clean AlN(10$\bar{1}$0), ordered monolayer of the thiol C4H10S (R-SH → RS* + H*, R = butyl, H* on a surface anion), 3.24 × 10¹⁴ molecules/cm², 1 per cell / r²SCAN+rVV10 on rev-vdW-DF2 geometries (remark: not checked against measurements) / reaction energy per molecule (from the uncoated surface and the gas, negative if favourable): -3.49 eV
bare Ta(110), ordered monolayer of the amine C12H27N (R-NH2 → RNH2*, R = dodecyl), 5.21 molecules per nm², 2 per cell / optB88-vdW on rev-vdW-DF2 geometries (remark: not checked against measurements) / reaction energy per molecule (from the uncoated surface and the gas, negative if favourable): -2.27 eV
clean TiN(100), ordered monolayer of the thiol C6H5F9S (R-SH → RS* + ½ H2, R = 1H,1H,2H,2H-perfluorohexyl), 2.8 × 10¹⁴ molecules/cm², 1 per cell / BEEF-vdW on rev-vdW-DF2 geometries (remark: not checked against measurements) / reaction energy per molecule (from the uncoated surface and the gas, negative if favourable): -1.44 eV / work function of the uncoated surface: 3.15 eV
bare Rh(111), ordered monolayer of the thiol C6H6S (R-SH → RS* + ½ H2, R = phenyl), 4.02 molecules per nm², 2 per cell / BEEF-vdW on rev-vdW-DF2 geometries (remark: not checked against measurements; a ring has leant over, and binds through its carbons) / reaction energy per molecule (from the uncoated surface and the gas, negative if favourable): -1.36 eV
adsorbate-free Pt(111) surface, ordered monolayer of the thiol C11H25NS (R-SH → RS* + ½ H2, R = 11-aminoundecyl), 5 × 10¹⁴ molecules/cm², 1 per cell / optB88-vdW on rev-vdW-DF2 geometries (remark: not checked against measurements) / reaction energy per molecule (from the uncoated surface and the gas, negative if favourable): -2.69 eV
bare rutile TiO2(110), ordered monolayer of the thiol C10H5F17S (R-SH → RS* + H*, R = 1H,1H,2H,2H-perfluorodecyl, H* on a surface anion), 2.09 molecules per nm², 2 per cell / rev-vdW-DF2 (remark: not checked against measurements; sensitive to the slab's thickness) / reaction energy per molecule (from the uncoated surface and the gas, negative if favourable): -1.59 eV / reaction energy per area (from the uncoated surface and the gas, negative if favourable): -3.3 eV/nm²
bare Ni(111), ordered monolayer of the thiol C12H26S (R-SH → RS* + ½ H2, R = dodecyl), 4.81 molecules per nm², 1 per cell / r²SCAN+rVV10 on rev-vdW-DF2 geometries (remark: not checked against measurements) / reaction energy per molecule (from the uncoated surface and the gas, negative if favourable): -2.72 eV / work function of the uncoated surface: 5.00 eV
adsorbate-free Co(0001) surface, ordered monolayer of the phosphonic acid C10H6F17O3P (R-PO(OH)2 → RPO3* + H2, R = 1H,1H,2H,2H-perfluorodecyl), 3.17 × 10¹⁴ molecules/cm², 1 per cell / rev-vdW-DF2 (remark: not checked against measurements) / reaction energy per molecule (from the uncoated surface and the gas, negative if favourable): -1.92 eV / reaction energy per area (from the uncoated surface and the gas, negative if favourable): -6.1 eV/nm² / work function of the uncoated surface: 5.23 eV
adsorbate-free Ir(111) surface, ordered monolayer of the phosphonic acid C12H11O3P (R-PO(OH)2 → RPO3H* + ½ H2, R = biphenyl-4-yl), 5.24 × 10¹⁴ molecules/cm², 2 per cell / optB88-vdW on rev-vdW-DF2 geometries (remark: not checked against measurements; a thicker slab probably binds a little more strongly) / reaction energy per molecule (from the uncoated surface and the gas, negative if favourable): -2.10 eV
bare NiAl(110), ordered monolayer of the thiol C2H6S (R-SH → RS* + ½ H2, R = ethyl), 3.46 molecules per nm², 2 per cell / optB88-vdW on rev-vdW-DF2 geometries (remark: not checked against measurements) / reaction energy per molecule (from the uncoated surface and the gas, negative if favourable): -1.27 eV
α-Al$_{2}$O$_{3}$ (surface orientation (0001), no adsorbates), ordered monolayer of the carboxylic acid C8H8O2 (R-COOH → RCOO* + H*, R = benzyl, H* on a surface anion), 5.11 × 10¹⁴ molecules/cm², 2 per cell / BEEF-vdW on rev-vdW-DF2 geometries (remark: not checked against measurements; includes a rearrangement of the surface) / reaction energy per molecule (from the uncoated surface and the gas, negative if favourable): -2.13 eV
clean GaN(10$\bar{1}$0), ordered monolayer of the carboxylic acid C7HF5O2 (R-COOH → RCOO* + H*, R = pentafluorophenyl, H* on a surface anion), 4.06 × 10¹⁴ molecules/cm², 2 per cell / optB88-vdW on rev-vdW-DF2 geometries (remark: not checked against measurements) / reaction energy per molecule (from the uncoated surface and the gas, negative if favourable): -3.90 eV
adsorbate-free Pd(111) surface, ordered monolayer of the amine C10H6F17N (R-NH2 → RNH2*, R = 1H,1H,2H,2H-perfluorodecyl), 2.54 × 10¹⁴ molecules/cm², 1 per cell / BEEF-vdW on rev-vdW-DF2 geometries (remark: not checked against measurements; r2SCAN+rVV10's magnetism here may be an artefact) / reaction energy per molecule (from the uncoated surface and the gas, negative if favourable): -1.42 eV / work function of the uncoated surface: 5.47 eV
clean RuAl(110), ordered monolayer of the phosphonic acid C7H9O3P (R-PO(OH)2 → RPO3H* + ½ H2, R = benzyl), 3.99 × 10¹⁴ molecules/cm², 2 per cell / optB88-vdW on rev-vdW-DF2 geometries (remark: not checked against measurements; r2SCAN+rVV10's magnetism here may be an artefact) / reaction energy per molecule (from the uncoated surface and the gas, negative if favourable): -2.61 eV
adsorbate-free Au(111) surface, ordered monolayer of the phosphonic acid C11H25O3P (R-PO(OH)2 → RPO3H* + ½ H2, R = undecyl), 3.92 × 10¹⁴ molecules/cm², 2 per cell / BEEF-vdW on rev-vdW-DF2 geometries (remark: not checked against measurements; without the herringbone reconstruction) / reaction energy per molecule (from the uncoated surface and the gas, negative if favourable): -0.67 eV / work function of the uncoated surface: 5.39 eV
adsorbate-free Ag(111) surface, ordered monolayer of the alcohol C12H26O (R-OH → RO* + ½ H2, R = dodecyl), 3.97 × 10¹⁴ molecules/cm², 2 per cell / r²SCAN+rVV10 on rev-vdW-DF2 geometries (remark: not checked against measurements) / reaction energy per molecule (from the uncoated surface and the gas, negative if favourable): -0.86 eV / work function of the uncoated surface: 4.55 eV
adsorbate-free Ru(0001) surface, ordered monolayer of the carboxylic acid C12H25NO2 (R-COOH → RCOO* + ½ H2, R = 11-aminoundecyl), 4.54 × 10¹⁴ molecules/cm², 2 per cell / r²SCAN+rVV10 on rev-vdW-DF2 geometries (remark: not checked against measurements) / reaction energy per molecule (from the uncoated surface and the gas, negative if favourable): -2.47 eV / work function of the uncoated surface: 5.16 eV
bare tetragonal SrTiO3(001), TiO2-ended, ordered monolayer of the phosphonic acid C18H39O3P (R-PO(OH)2 → RPO3H* + H*, R = octadecyl, H* on a surface anion), 3.3 × 10¹⁴ molecules/cm², 1 per cell / BEEF-vdW on rev-vdW-DF2 geometries (remark: not checked against measurements) / reaction energy per molecule (from the uncoated surface and the gas, negative if favourable): -3.87 eV
uncoated wurtzite-phase ZnO (10$\bar{1}$0), ordered monolayer of the alcohol C18H38O (R-OH → RO* + H*, R = octadecyl, H* on a surface anion), 2.98 × 10¹⁴ molecules/cm², 1 per cell / BEEF-vdW on rev-vdW-DF2 geometries (remark: not checked against measurements) / reaction energy per molecule (from the uncoated surface and the gas, negative if favourable): -2.20 eV
clean monoclinic ZrO$_{2}$(001), ordered monolayer of the alcohol C4H10O (R-OH → RO* + H*, R = butyl, H* on a surface anion), 3.73 × 10¹⁴ molecules/cm², 1 per cell / r²SCAN+rVV10 on rev-vdW-DF2 geometries (remark: not checked against measurements; the surface may rebuild to a lower form) / reaction energy per molecule (from the uncoated surface and the gas, negative if favourable): -2.46 eV
Ge(111) with a full monolayer of atomic H in atop positions, ordered monolayer of the alkyne C6H10 (Ge-H* + R-C≡CH → Ge-CH=CHR*, R = butyl), 4.81 × 10¹⁴ molecules/cm², 2 per cell / BEEF-vdW on rev-vdW-DF2 geometries (remark: not checked against measurements) / reaction energy per molecule (from the uncoated surface and the gas, negative if favourable): -1.98 eV
bare (0001) surface of θ-TaN ending in an Ta layer, ordered monolayer of the carboxylic acid C11H5F17O2 (R-COOH → RCOO* + ½ H2, R = 1H,1H,2H,2H-perfluorodecyl), 2.69 × 10¹⁴ molecules/cm², 1 per cell / rev-vdW-DF2 (remark: not checked against measurements; the uncoated surface has a lower, rebuilt form; a carboxylate has bent over, and binds through its carbon too) / reaction energy per molecule (from the uncoated surface and the gas, negative if favourable): -4.05 eV / reaction energy per area (from the uncoated surface and the gas, negative if favourable): -10.9 eV/nm²
adsorbate-free Al(111) surface, ordered monolayer of the sulfonic acid C6H6O3S (R-SO3H → RSO3* + ½ H2, R = phenyl), 4.15 × 10¹⁴ molecules/cm², 2 per cell / r²SCAN+rVV10 on rev-vdW-DF2 geometries (remark: not checked against measurements; a thicker slab binds a little more weakly) / reaction energy per molecule (from the uncoated surface and the gas, negative if favourable): -2.28 eV